Simulation summary

α-cristobalite SiO2(101) with 4.9 single silanols per nm², band of the Si-O stretch of OH bonded to Si (one mode per cell) at the reacting site after the step O-H* + RuCp2 → O-Ru(C5H5)* + CpH, 1.6 nm² cell by PBEsol (remark: the product may have lower forms) → average length of the bonds undergoing the stretching vibration 1.638 angstrom